Simulation summary

| formula | symmetry | system | method | remark | EA [eV] |
|---|---|---|---|---|---|
| In5P2As2Sb | Cm | (010) surface, 8.6 Å film | PBEsol | - | 3.96 |
| In$_{2}$SiS$_{3}$ | P$\bar{1}$ | nanosheet, 3 layers | rVV10 | doubtful: the k-points may have missed a band edge, or a crossing of bands | 3.16 |
| TiSiO$_{4}$ | P2$_{1}$/c | (010) surface plane, 8.8 Å film | LDA+U | - | 5.35 |
| vacancy-ordered double perovskite K2TiCl6 | Fm-3m | (111) surface, 16.9 Å film | TM | - | 4.47 |